Computed values

| Formula | System | Functional | Remark | Result |
|---|---|---|---|---|
| substrate-free Hf<sub>0.5</sub>Zr<sub>0.5</sub>O<sub>2</sub> film with a thickness of 6 cation layers, cut parallel to the (001) plane of the polar Pca21 crystal | polar c axis, alternating Hf and Zr planes, relaxed in-plane lattice parameters, as-cut areas used, clean surfaces labeled by the as-cut polarization | LDA on r²SCAN+rVV10 geometries | not checked against measurements; the film left that phase as it relaxed, and what it became depends on the search | slab energy in excess of the bulk crystal divided by the total area of both surfaces 1.218 J/m2; relative energy with the bulk monoclinic (P21/c) phase set to zero 378.9 meV per cation; vacuum level difference between the polar faces (positive minus negative) 0.01 eV |
| a free-standing (111) film of 5 cation layers cut from polar orthorhombic (Pca21) ZrO2 | polar axis c, at -3% biaxial strain, bare, faces named by its polarization as cut | PBEsol on r²SCAN+rVV10 geometries | not checked against measurements; the film left that phase as it relaxed, and what it became depends on the search | slab excess energy over the equally strained bulk, divided by the combined area of both faces 0.969 J/m2; energy with respect to strain-free monoclinic bulk (P21/c) 374.7 meV per cation; vacuum level difference between the polar faces (positive minus negative) 0.00 eV |
| a free-standing (001) film of 8 cation layers cut from tetragonal (P42/nmc) HfO2 | indexed on a 3.6 × 3.6 × 5.2 Å cell, in-plane lattice relaxed, with areas as cut, bare | r²SCAN on r²SCAN+rVV10 geometries | not checked against measurements; the film left that phase as it relaxed, and what it became depends on the search | slab energy in excess of the bulk crystal divided by the total area of both surfaces 0.915 J/m2; relative energy with the bulk monoclinic (P21/c) phase set to zero 329.0 meV per cation; absolute value of the vacuum-level discontinuity across the film 0.00 eV |